Calculated properties

With PBEsol on r2SCAN+rVV10 geometries, we obtain for a T-phase (P42/nmc) HfO2 (100) film with 8 layers of metal ions and vacuum on both sides (reference cell for hkl: 3.6 × 3.6 × 5.2 Å, O → NH substitutions per face: 1 per 37 Å²) (remark: not checked against measurements; it may have no barrier to the lower form; only metastable) a surface energy (mean of both faces, relative to the crystal and free NH3 and H2O at 0 K) of 1.92 J m-2.
Calculations on a Ga atom (bonded to 4 O; 3.14 Å from the defect) at an O vacancy with one H 2.2 Å away (charge -1; as H on metal; the missing O was bonded to 2 Ga and 1 Zn; the metals nearest to the vacant site are Ga at 1.6 Å, Ga at 1.7 Å, Zn at 2.4 Å, Ga at 3.0 Å and Ga at 3.1 Å) in amorphous Ga-Zn oxide (Ga:Zn = 5:1) with r2SCAN (remark: such values missed their lab check; a learned potential made the glass; metals trap two of the electrons) yield a gallium-71 quadrupolar coupling C_Q of -12.6 MHz and an asymmetry ηQ of the quadrupole coupling tensor of 0.77.
With r2SCAN+rVV10 with HSE06 band edges + a polaron self-interaction correction, we obtain for Au(Ge) in Ge4SeS3 (P-1, triclinic) (ordered alloy, 2i site coordinated by 2 S and 1 Se, mean distance 2.48 Å) (remark: spin-orbit coupling matters here, and is left out; less sure for a partly filled d or f shell; may be too deep; a charge may not be stable; this method missed its lab check) a (0/−1) defect level above the top of the valence band of 0.36 eV and a (0/−1) defect level below the bottom of the conduction band of 1.25 eV.
With r2SCAN+rVV10, we obtain for the MoCl5/β-Ga2O3(010) adsorption system, bare surface (coverage 0.73 per nm², reacted: split into MoCl3 (on O) and 2 × Cl (on Ga), 2 Mo-Cl bonds opened) (remark: not checked against measurements; the surface is metastable, as it has a lower form; other products may be lower) a reaction energy for chemisorption from the gas, with reaction at the surface (negative = exothermic) of -5.27 eV.
With HSE06, we obtain for As on N's site next to Li on Ga's site in wurtzite GaN (P63mc) (charge +1, spin 1/2, about C1 symmetry, nucleus: Ga with 4 N at 1.90 to 1.97 Å, 3.22 Å from the atom with the most spin) (remark: a lower, rearranged state exists) a nuclear quadrupole coupling constant (NQCC) of gallium-69 of -14.4 MHz, an asymmetry of the EFG tensor of 0.45, a site spin magnetisation (Voronoi-cell integration) of -0.002 electrons, an atomic s spin population ρs (PAW sphere) of -0.001 electrons and a net p-electron spin within the atom's projector augmented-wave sphere of -0.003 electrons.
With transition-state theory on RPBE-D3(0) on r2SCAN+rVV10 geometries, we obtain for one Cl atom on free-standing monolayer 1H-MoS2 with O in place of one S of the upper face (remark: not checked against measurements; bonds of the sheet break open; new bonds form within the sheet; the atom probably desorbs more easily than it passes; rough, by a factor of ten or more; no tunnelling) a log10 of the penetration rate constant in s⁻¹ from the landing site when arriving from above, 25 °C of -115.0 and a log10 of the penetration rate constant in s⁻¹ from the landing site when arriving from above, 400 °C of -44.7.
With r2SCAN + one-dimensional multiphonon theory with HSE06 coupling, we obtain for Fe(Ti) in anatase (TiO2) (net spin moment: 4 μB for charge +2, 3 μB for charge +1) (remark: the same atoms are lower as another defect; the spin is unsure; other routes probably dominate; such values missed their lab check badly, and real capture can be far faster) a direct multiphonon electron capture cross-section at 300 K, charge state +2 of 1.6e-20 cm².
With rev-vdW-DF2, we obtain for the MoCl4–Cl bond-breaking step MoCl5* → MoCl4* + Cl* on Si-terminated t-MoSi2(112) with 6.5 CH3 nm⁻² preadsorbed (A = 1.24 nm²) (remark: this method missed its lab check on clean surfaces' barriers; the layer has a lower arrangement that the search missed; the surface itself rearranges; may include a further rebuilding of the surface; it binds differently on the clean surface) a change in apparent activation energy relative to the clean surface, both measured from the gas phase of 2.71 eV.